Calculated properties

When a (1 0 0)-oriented surface of scandium bismuth telluride Sc$_{5}$Bi$_{4}$Te (space group I4/m) (9.3 Å film) is calculated with r2SCAN+SOC, the work function φ is 3.8 eV.

When a (0 0 1)-oriented Sc$_{2}$SbSe surface (space group Pmmn) (6.9 Å film) is calculated with v2-sregTM, the work function φ is 4.5 eV.

We ran r2SCAN+SOC on a (0 0 1)-oriented surface of barium iridium silicide BaIr$_{4}$Si$_{4}$ (space group I4/m) (4.1 Å film) and found that its work function φ is 4.2 eV.

When a sheet of Hf3ZrS4Te4 (space group Pm) (1 layer) is calculated with r2SCAN+D3(BJ), the work function φ is 5.0 eV.

We ran DFT-HSE06 on a (110) film of Sn (about 8 Å thick, with Si for the outermost Sn) and found that its work function φ is 4.0 eV.

When a (010) surface slab of Y-Pt-Ga compound Y$_{2}$PtGa$_{2}$ (about 8 Å thick (on the ordered crystal's own axes), with Ge for the outermost Ga) is calculated with DFT-r2SCAN, the work function φ is 3.7 eV.

We ran DFT-PBEsol on Bi substituting for Hf (next to 6 Se) in a sheet of Hf3Zr2S4Se6 (1 in 6) and found that its work function φ is 6.0 eV.

We ran DFT-HSE06 on the (10-11) surface of AgCu8 (space group R-3) (15.1 Å film) and found that its work function φ is 4.2 eV.

When a (0 1 0)-oriented surface of Ti-Al compound TiAl (space group Pmma) (13.5 Å film) is calculated with mBEEF, the work function φ is 4.1 eV.

We ran MS-PBEl on the (110) surface of TaPdZn2 (space group P4/mmm) (4.1 Å film) (remark: doubtful: the k-mesh, or the interpolation on it, may be too coarse) and found that its work function φ is 4.2 eV.

We ran r2SCAN+D3(BJ) on a sheet of Ta3WSe8 (space group Cm) (2 layers) and found that its work function φ is 5.5 eV.

We ran DFT-HSE06 on a (11$\bar{2}$0)-oriented surface of Sr-Au-Bi compound SrAuBi (space group P$\bar{6}$m2) (11.9 Å film) and found that its work function φ is 3.4 eV.

When a (10$\bar{1}$0) surface slab of Mg-Y-Pd-Au compound Mg$_{3}$Y$_{3}$Pd$_{2}$Au (about 13 Å thick (on the ordered crystal's own axes)) is calculated with DFT-r2SCAN, the work function φ is 3.3 eV.

We ran DFT-HSE06 on a (11$\bar{2}$0)-oriented Ti$_{2}$CSb surface (space group P6$_{3}$/mmc) (8.0 Å film) and found that its work function φ is 4.2 eV.

We ran DFT-r2SCAN on a (1 1 0)-oriented surface of Ir-Co compound Ir$_{2}$Co (space group I4/mmm) (9.4 Å film) and found that its work function φ is 5.2 eV.

When a (1 0 0)-oriented surface of Pd-Sn compound Pd$_{13}$Sn$_{2}$ (space group P$\bar{1}$) (9.0 Å film) is calculated with DFT (LDA), the work function φ is 5.0 eV.

We ran WC on a (1 1 0)-oriented surface of indium telluride In$_{3}$Te (space group Pnma) (8.8 Å film) and found that its work function φ is 3.9 eV.

We ran r2SCAN+SOC on the (110) surface of GaGe2Bi (space group I-42d) (4.2 Å film) and found that its work function φ is 4.3 eV.

When a (1 1 0)-oriented surface of Ru-Ir-Co compound RuIr$_{4}$Co$_{3}$ (space group P4/mmm) (5.6 Å film) is calculated with N12 (remark: doubtful), the work function φ is 4.8 eV.

We ran HISS on a (1 0 1)-oriented surface of V-Cr-Ni compound V$_{5}$Cr$_{4}$Ni (space group P4/mmm) (11.3 Å film) and found that its work function φ is 3.6 eV.

When the (100) surface of Rh4Zn3Sb (space group I4/mmm) (8.6 Å film) is calculated with DFT (LDA), the work function φ is 4.7 eV.

We ran r2SCAN+SOC on the (100) surface of YFeIrSi2 (space group I-4m2) (4.0 Å film) and found that its work function φ is 4.0 eV.

We ran rMS-RPBEl on a (1 1 0)-oriented surface of Ta-Pd-Cu compound TaPd$_{2}$Cu (space group P4/mmm) (6.0 Å film) and found that its work function φ is 4.4 eV.

When a (1 0 0)-oriented surface of uranium arsenide UAs$_{2}$ (space group P4/nmm) (5.9 Å film) is calculated with DFT (LDA), the work function φ is 4.0 eV.

When a sheet of FeNiSe4 (space group C2/m) (2 layers) is calculated with PBEsol+SOC, the work function φ is 5.1 eV.

We ran r2SCAN+SOC on a (1 0 0)-oriented YRu$_{2}$CP surface (space group Cmcm) (5.6 Å film) and found that its work function φ is 4.0 eV.

When the (100) surface of YNi4Sb2 (space group P42/mnm) (11.1 Å film) is calculated with DFT (LDA), the work function φ is 4.2 eV.

When a (11$\bar{2}$0)-oriented surface of lanthanum gold zinc silicide La$_{2}$AuZnSi$_{2}$ (space group P$\bar{6}$m2) (8.5 Å film) is calculated with DFT-PBEsol, the work function φ is 3.7 eV.

When a (10$\bar{1}$0)-oriented surface of Nb-V-Mo compound Nb$_{4}$V$_{2}$Mo$_{3}$ (space group P$\bar{3}$m1) (11.6 Å film) is calculated with HISS, the work function φ is 3.9 eV.

We ran DFT-HSE06 on a (1 1 0)-oriented surface of Li-Sc-Au-Al compound LiScAuAl (space group F$\bar{4}$3m) (6.8 Å film) and found that its work function φ is 3.3 eV.

We ran DFT-HSE06 on the (110) surface of MgTaNi2 (space group P4/mmm) (8.7 Å film) and found that its work function φ is 4.2 eV.

We ran r2SCAN+SOC on a (0 1 0)-oriented surface of Rh-Cu-Zn compound Rh$_{3}$CuZn$_{2}$ (space group Cmmm) (18.9 Å film) and found that its work function φ is 4.9 eV.